First-principles data

Ag6CuF8 (C2/m) / r²SCAN+SOC / orbital moment μ_L of Cu for b-axis magnetisation: 0.033 Bohr magnetons / Cu orbital moment for magnetization along [0.58 0 1]: 0.033 Bohr magnetons
ZnCo2Hf (P4/mmm) / r²SCAN+SOC / orbital moment of Co for c-axis magnetisation: 0.056 Bohr magnetons / m_orb(Co) for M ∥ a: 0.054 Bohr magnetons